Simulation summary

Within DFT (PBEsol), a sheet of Si₃H (F substituted for the outermost H atoms) is found to have a calculated bandgap of 0.55 eV.
Within HSE06 hybrid DFT, NaAgAu₂F₈ (I422) is found to have a calculated bandgap of 2.85 eV.
scheelite-type calcium tungstate was studied in HSE06@PBE, where its calculated bandgap equals 5.96 eV.
Within DFT (PBE), Au₄Ag (P1̄) is found to have a calculated bandgap of 0.00 eV.